crystal; space group; system; method; remark; result; measured
3C-silicon carbide; -; substitutional strontium on the carbon site (SrC); G0W0@r2SCAN + r2SCAN relaxation energies; "not converged with the cell's size; an unsure finite-size correction; not checked against measurements"; (3+/2+) triple donor level above the valence band 1.03 eV; -
monoclinic hafnia; P21/c, no. 14; boron interstitial (B_i), total magnetic moment 0 μB for q = +3 and 1 μB for q = +2, metastable configuration at q = +3; r2SCAN; "one charge is never the lowest (negative U); this method missed its lab check"; "(3+/2+) triple donor level above the valence band 3.32 eV; (3+/2+) triple donor level below the conduction band 1.27 eV"; -
zinc-blende ZnTe; -; silicon interstitial (Si_i); DD-RSH-CAM; "a lower state may be missing; spin-orbit coupling matters here, and is left out; the guest may have taken a host atom's site; this method missed its lab check"; "(0/2−) transition level above the valence band 2.01 eV; (0/2−) transition level below the conduction band 0.79 eV"; -
anatase (titania); -; substitutional manganese on the titanium site (MnTi), minimum-energy configuration at every charge state; DD-r2SCAN; not checked against measurements; "(0/−) acceptor level above the valence band 2.60 eV; linear pressure coefficient of ε(0/-1) − E_VBM 33 meV/GPa; pressure coefficient of EC − ε(0/-1) -34 meV/GPa"; -
beta-silicon nitride; P63/m, no. 176; phosphorus interstitial (P_i); DD-RSH-CAM; "a lower state may be missing; this method missed its lab check"; "(2+/+) double donor level above the valence band 2.25 eV; (2+/+) double donor level below the conduction band 4.63 eV; (+/0) donor level above the valence band 3.08 eV; (+/0) donor level below the conduction band 3.80 eV; (0/−) acceptor level above the valence band 3.79 eV; (0/−) acceptor level below the conduction band 3.10 eV"; -
monoclinic zirconium dioxide; P21/c, no. 14; substitutional phosphorus on the oxygen site (PO), Wyckoff position 4e, coordinated by 3 Zr and 1 O at an average distance of 2.21 Å; DD-RSH-CAM; "an unsure finite-size correction; this method missed its lab check"; "(5+/3+) transition level above the valence band 3.38 eV; (5+/3+) transition level below the conduction band 2.90 eV"; -
Zn on Sn's site in free-standing monolayer 1T-SnS2; -; -; r2SCAN+rVV10; "the same atoms are lower as another defect; an unsure charge correction; such values missed their lab check"; "(2+/0) transition level above the valence band 0.15 eV; (2+/0) transition level below the conduction band 1.81 eV; charge-state transition energy E(+2/0) on the absolute vacuum scale -6.97 eV"; -
diamond cubic silicon; Fd-3m, no. 227; scandium interstitial (Sc_i), net spin moment: 1 μB for charge +2, 2 μB for charge +1; HISS; "the spin is unsure; this method missed its lab check"; "(2+/+) double donor level above the valence band 0.78 eV; (2+/+) double donor level below the conduction band 0.64 eV"; Si (Fd-3m): defect level below the conduction band = 0.5 eV (for Sc, double donor, interstitial)
an extra Ga atom in amorphous SiO2; -; mean over cells' lowest sites; DD-PBE0 on r2SCAN geometries; "not checked against measurements; a learned potential made the glass"; "(3+/+) transition level above the valence band 3.19 eV; (+/0) donor level above the valence band 7.50 eV"; -
zinc-blende aluminium phosphide; F-43m, no. 216; substitutional carbon on the phosphorus site (CP); DD-RSH-CAM + a hydrogenic model with r2SCAN's band mass; this method missed its lab check; "(0/−) acceptor level above the valence band 0.14 eV; (0/−) acceptor level below the conduction band 2.35 eV"; -
low quartz (silicon dioxide); -; substitutional gallium on the silicon site (GaSi), minimum-energy configuration at every charge state; DD-r2SCAN; not checked against measurements; "(0/−) acceptor level above the valence band 3.17 eV; linear pressure coefficient of ε(0/-1) − E_VBM 0 meV/GPa; pressure coefficient of EC − ε(0/-1) 129 meV/GPa"; -
Ga_Sn substitutional impurity in free-standing monolayer SnS with a puckered honeycomb lattice; -; -; rev-vdW-DF2; "one charge is never the lowest in HSE06 (negative U); such values missed their lab check"; "(+/0) donor level above the valence band 0.86 eV; (+/0) donor level below the conduction band 0.65 eV; charge-state transition energy E(+1/0) on the absolute vacuum scale -3.93 eV; (0/−) acceptor level above the valence band 0.62 eV; (0/−) acceptor level below the conduction band 0.88 eV; charge-state transition energy E(0/-1) on the absolute vacuum scale -4.17 eV"; -
InGaZnO4; P2/m; Mg on Zn's site next to a vacancy of O, with its cations ordered, on the O site with 3 In + 1 Zn neighbours at a mean 2.12 Å, net spin 1 μB at charge +1 and 0 μB at charge 0, in a metastable form at charge 0; DD-r2SCAN; "one charge is never the lowest (negative U); the pair isn't bound at some charges"; "(+/0) donor level above the valence band 3.21 eV; (+/0) donor level below the conduction band 0.87 eV"; -
Ni_Mo point defect in suspended monolayer 2H-MoS2; -; -; r2SCAN+rVV10; such values missed their lab check; "(−/2−) double acceptor level above the valence band 2.22 eV; (−/2−) double acceptor level below the conduction band -0.45 eV; charge-state transition energy E(-1/-2) on the absolute vacuum scale -3.94 eV"; -
Ti-doped 2H-WS2 monolayer (free-standing) with Ti replacing W and a neighbouring adsorbed H atom; -; -; r2SCAN+rVV10; "depends on the cell's size; the same atoms are lower as another defect; such values missed their lab check"; "(+/0) donor level above the valence band -0.17 eV; (+/0) donor level below the conduction band 2.15 eV; charge-state transition energy E(+1/0) on the absolute vacuum scale -6.13 eV"; -
tetragonal stannous oxide; -; molybdenum interstitial (Mo_i); HSE06; "an unsure finite-size correction; a lower state may be missing; less sure for a partly filled d or f shell; this method missed its lab check"; "(+/0) donor level above the valence band 0.29 eV; (+/0) donor level below the conduction band 0.05 eV"; -